Within MACE-MPA-0 (machine-learned potential), tetragonal SnLi2MgS4 (I-42m) is found to have an elastic constant C44 of 24.70 GPa, a highest zone-centre vibration of the computed cell of 362.2 cm⁻¹, a Poisson's ratio (Hill average) of 0.285, a longitudinal speed of sound in a polycrystal of 4.836 km/s, a transverse speed of sound in a polycrystal of 2.653 km/s and an elastic Debye temperature of 311.9 K.

Within SevenNet-0+D3(BJ) (machine-learned potential), tetragonal Rb2TeO4 (I-42m) is found to have an elastic constant C44 of 1.73 GPa, a Poisson's ratio (Hill average) of 0.422, a longitudinal speed of sound in a polycrystal of 2.696 km/s, a transverse speed of sound in a polycrystal of 0.988 km/s and an elastic Debye temperature of 108.4 K.

Li2GaScO4 (I-4) was studied in MACE-MPA-0 (machine-learned potential), where its elastic constant C44 equals 60.88 GPa and its Poisson's ratio (Hill average) equals 0.294.

Ca4Fe (Pm-3m) was studied in DFT-PBEsol, where its elastic constant C44 equals 11.19 GPa, its largest spin moment on one atom equals 2.224 μB, its Poisson's ratio (Hill average) equals 0.241, its longitudinal speed of sound in a polycrystal equals 4.398 km/s, its transverse speed of sound in a polycrystal equals 2.569 km/s and its elastic Debye temperature equals 262.0 K.